Calculated properties

crystal & symmetry & system & functional & remark & result \\
\hline
Bi₆SeO₁₂ & R3̄, #148 & Pb(Bi) & r²SCAN with HSE06 band edges & - & emission width at 300 K (electron capture at charge 0) 0.55 eV \\
YMgAlIn (In content 52.4%) & P6̄2m, #189 & chemically disordered alloy & r2SCAN & - & mean nearest neighbour distances (Y–Al) 3.18 Å; mean nearest neighbour distances (Y–In) 3.22 Å; mean nearest neighbour distances (Mg–Al) 2.88 Å; mean nearest neighbour distances (Mg–In) 2.93 Å \\
SnZnLa₂O₆(112̄0) slab & R3̄, #148 & terminated by 2 O over O, from the bulk band edges & HSE06 & - & electron affinity 2.04 eV \\
SnHgAg₂Te₃S & Cm, #8 & La(Hg) & HSE06 & - & transition level above valence band (+1/0) 0.55 eV; transition level below conduction band (+1/0) 0.00 eV \\
Rb₂SbB₃O₈ & P2₁/c, #14 & Si(Sb) & r²SCAN with HSE06 band edges & further charges may be stable & unpaired electrons (charge 0) 1; unpaired electrons (charge -1) 0.00 \\
hafnium silicate (HfSiO₄) & I4₁/amd, #141 & Ti(Hf)–V(Hf) & HSE06 & - & binding energy (positive if they attract) (Ti_Hf(0) + v_Hf(0) → Ti_Hf–v_Hf(0)) 0.69 eV; binding energy (positive if they attract) (Ti_Hf(0) + v_Hf(-2) → Ti_Hf–v_Hf(-2)) 0.62 eV \\
CaMg2N2 & P-3m1 & Co on Mg's site, in the growth that favours it most & r²SCAN with HSE06 band edges & - & formation energy with Fermi level in mid gap 1.05 eV \\
AgTmSe₂ & P2₁2₁2₁, #19 & Seᵢ, at the defect's most favorable μ limit & r²SCAN with HSE06 band edges & - & formation energy with Fermi level at valence band top (charge +2) 1.52 eV; formation energy with Fermi level at valence band top (charge +1) 1.22 eV; formation energy with Fermi level at valence band top (charge 0) 0.96 eV; formation energy with Fermi level at valence band top (charge -1) 2.36 eV; formation energy with Fermi level at valence band top (charge -2) 3.47 eV \\
GdHCl₂ & P6₃/mmc, #194 & - & r²SCAN+rVV10 & - & theoretical layer band gap 3.94 eV; theoretical layer least direct gap 4.00 eV \\
Na2CrO4·4H2O & P21/c & (011) surface, ending in H over H and Na2O3 & r2SCAN & - & outer atoms move out from slab middle (H) 0.17 Å \\
Zr2CO & R3m & (10-11) surface, ending in Zr over O & r2SCAN & - & work function 3.41 eV \\
TiSn7O16 & Immm & N on O's site, site 8l at 0 0.19 0.12 & r²SCAN with HSE06 band edges & further charges may be stable & emission width at 300 K (hole capture at charge -1) 0.66 eV \\